First-principles data

| Formula | Symmetry | System | Method | Remark | Result |
|---|---|---|---|---|---|
| α-aluminum oxide | - | pair made of an interstitial H atom and a Zn dopant on an Al site, net magnetization 0 μB (q = 0), 1 μB (q = -1), metastable geometry for q = 0 | DD-r2SCAN | one charge is never the lowest (negative U); other motions may carry the capture; one vibration describes it poorly; from an extrapolated curve; such barriers missed their lab check, and real ones can be far lower | nonradiative hole capture barrier in the Marcus approximation, charge state -1 before capture 0.55 eV |
| germanium | - | B-vacancy complex, spin state with total moment 1 μB for defect charge 0 and 0 μB for defect charge -1 | HSE06 + one-dimensional multiphonon theory | the spin is unsure; the pair isn't bound at some charges; from an extrapolated curve; near or past the s-wave limit, so it only shows fast capture; such values missed their lab check badly, and real capture can be far faster | hole capture cross section by direct multiphonon emission at 300 K for the defect in charge state -1 4.5e-13 cm²; hole capture cross section by direct multiphonon emission at 150 K for the defect in charge state -1 8.5e-13 cm²; hole capture cross section by direct multiphonon emission at 450 K for the defect in charge state -1 2.8e-13 cm²; C<sub>p</sub> (300 K, direct multiphonon capture, defect charge q = -1 before capture) 8.4e-06 cm³/s; activation energy of the hole capture cross section near 300 K for charge state -1 -0.03 eV |
| m-zirconium dioxide | - | pair made of a Mg dopant on a Zr site and a Ge dopant on a Zr site, charge -2, atom: Mg with 7 O at 2.09 to 2.65 Å, part of the defect | r2SCAN ΔSCF | such values missed their lab check, which had only other elements; the frozen core may make Mg's shifts 10 to 20% too large | Mg 2p binding energy minus that of magnesium substituting for zirconium in charge state -2 0.24 eV; initial-state contribution to the Mg 2p core-level shift relative to substitutional Mg on the Zr site in charge state -2 0.23 eV; final-state component of the Mg 2p CLS (vs. Mg_Zr with q = -2) 0.01 eV |
| low quartz (silica) | - | pair made of a Zr dopant on a Si site and a N dopant on an O site, most stable geometry for each charge state | r2SCAN meta-GGA | the pair may not be bound; not checked against measurements | ε(+1/0) − E<sub>v</sub> 0.83 eV |
| anatase (titanium dioxide) | - | Al dopant on a Ti site, spin state with total moment 1 μB for defect charge 0 and 0 μB for defect charge -1 | r2SCAN + one-dimensional multiphonon theory with HSE06 coupling | the same atoms are lower as another defect; the host also self-traps holes; from an extrapolated curve; such values missed their lab check badly, and real capture can be far faster | hole capture cross section by direct multiphonon emission at 300 K for the defect in charge state -1 5.4e-16 cm² |
| gaseous Hf(NMe2)3(O2CH) | - | name: tris(dimethylamido)(formato)hafnium | binary-encounter-Bethe (BEB) theory on G0W0 levels//ωB97X-D3(BJ) | not checked against measurements | total ionization cross section at an incident electron energy of 10 eV 0.951 Å²; total ionization cross section at an incident electron energy of 12 eV 2.31 Å²; total ionization cross section at an incident electron energy of 15 eV 5.66 Å²; total ionization cross section at an incident electron energy of 20 eV 13.4 Å²; total ionization cross section at an incident electron energy of 30 eV 24.6 Å²; total ionization cross section at an incident electron energy of 50 eV 34.0 Å² |
| amorphous Ga-Zn oxide (Ga:Zn = 2:1) | - | O atom (neighbours Ga at 1.89 Å (which has 4 O), Ga at 1.96 Å (5 O), Ga at 2.17 Å (5 O), Ga at 2.18 Å (5 O)), defect-free, quenched sample 2, 1 eV broadening, energy scale calibrated to ZnO's measured peak | r2SCAN with a full core hole | not checked against measurements; a learned potential made the glass | X-ray absorption cross-section σ at O K-edge peak 1 of 3 1.34 Mb; peak absorption cross section at the oxygen K edge (2nd peak out of 3) 0.65 Mb; O K-edge XANES peak cross-section (peak 3 of 3) 0.43 Mb |
| a-InZnO (In:Zn = 1:2) | - | O atom (bonded to 3 In and 1 Zn; 2.36 Å from the defect) at an O vacancy with two H 4.3 Å away (charge 0; as two H on metals; the missing O was bonded to 4 In; the metals nearest to the vacant site are In at 2.2 Å, In at 2.7 Å, In at 2.7 Å, In at 2.9 Å and Zn at 3.0 Å) | r2SCAN meta-GGA | such values missed their lab check; a learned potential made the glass; includes a lasting rearrangement of the glass | C_Q (e²qQ/h) of ¹⁷O 2.42 MHz; electric-field-gradient (EFG) asymmetry η 0.43 |
| (0001)-oriented WZ GaN between two shorted SrVO<sub>3</sub>(001) electrodes terminated by SrO planes | - | 8-cation-layer film, SrVO<sub>3</sub> (cubic perovskite) strained to the film lattice, abrupt monodomain model | r2SCAN+rVV10 | not checked against measurements | electrode ε<sub>2</sub> (lower principal value, matched to film, tensile +) -1.8 %; first principal strain ε<sub>1</sub> of the electrode lattice-matched to the film (tension positive) 2.0 % |
| (2×2)-O_hcp/Ru(0001) at θ_O = 0.25 | - | surface O atom (bonded to 3 Ru, and to Ru of the adsorbate; 0.1 Å above the adsorbate-free surface's top heavy atom) beside intact adsorbed (benzene)(1,3-cyclohexadiene)ruthenium, adsorbed at a surface density of 0.99 × 10¹⁴ per cm² | r2SCAN ΔSCF on r2SCAN+rVV10 geometries | its lab check passed, but had no case like this; partly dissociated, with a bond stretched by over 18%; at best metastable, as a reacted form is lower | BE(O 1s) relative to the Fermi edge with single-line experimental calibration 530.30 eV |
| MgZnSe2 | P-4m2 | K on Zn's site, an ordered alloy | DD-RSH-CAM | - | nearest-neighbour distance d<sub>NN</sub> of K (neighbour: Se), charge -1 2.91 angstrom; off-center distance of the K dopant, charge state -1 0.06 angstrom |
| wurtzite ZnO(10-10) fluorinated to 11.9 F/nm² | - | surface Zn atom (bonded to O and 2 F, and to O of the adsorbate; 0.3 Å below the adsorbate-free surface's top heavy atom) beside intact adsorbed hexafluoroacetylacetone (enol), adsorbed at a surface density of 0.75 × 10¹⁴ per cm² | HSE06 ΔSCF on r2SCAN+rVV10 geometries | its lab check passed, but had no case like this; the surface is metastable, as it has a lower form; at best metastable, as a reacted form is lower; a bond of the surface opens | Zn 2p3/2 relative binding energy (substrate line set to zero) 0.71 eV |
| β-gallium(III) oxide | - | pair made of a Fe dopant on a Ga site and an Al dopant on a Ga site, charge +1, spin 2, on the Ga site with 6 O at a mean 2.00 Å and the Ga site with 6 O at a mean 2.00 Å, about C1 symmetry, nucleus: Ga with 4 O at 1.82 to 1.90 Å, 3.29 Å from the atom with the most spin | r2SCAN on HSE06 geometries | the ground state is unsure; the isotropic part lacks core polarization; in a test radical the isotropic part was over 25% off the all-electron value | ⁶⁹Ga isotropic hyperfine coupling 7.61 MHz; axial hyperfine coupling constant b of ⁶⁹Ga (with A∥ = a + 2b) 0.96 MHz |
| a shorted capacitor of wurtzite Al0.67Sc0.33N (0001) between Mo(110) electrodes | - | 8 cation planes thick, ordered alloy with zigzag chains of the rarer cation, bcc Mo strained to fit the film, single domain, with Si in place of all the outermost cations at its top interface, at the top electrode | TASK on r2SCAN+rVV10 geometries | the same calculation in r2SCAN+rVV10 missed its lab check; an interface reacted; includes any change in the interface's bonding | change in electron Schottky barrier height on polarization reversal (P away from minus toward the electrode) -1.28 eV |
| wurtzite GaN alloyed with Sr and Sn at 16.7% and 16.7% of the cation sites, respectively | - | unstressed single-domain crystal, disorder represented by a single Ga<sub>32</sub>Sr<sub>8</sub>Sn<sub>8</sub>N<sub>48</sub> quasirandom cell | DFT-LDA | not checked against measurements; the gap is narrow, which makes responses unsure; linear only in small strains | elastic tensor component C<sub>11</sub> 239 GPa; elastic tensor component C<sub>12</sub> 112 GPa; elastic tensor component C<sub>13</sub> 95 GPa; elastic tensor component C<sub>33</sub> 245 GPa; elastic tensor component C<sub>44</sub> 59 GPa |
| gallium nitride | - | pair made of an interstitial F atom and a Mn dopant on a Ga site, charge 0, spin 3/2, about Cs symmetry, nucleus: Ga with 4 N at 1.93 to 1.96 Å, 3.19 Å from the atom with the most spin, mean of 2 alike | DD-PBE0 on HSE06 geometries | - | ⁶⁹Ga quadrupole coupling constant 7.31 MHz; spin density integrated over the atom's Voronoi cell 0.003 electrons |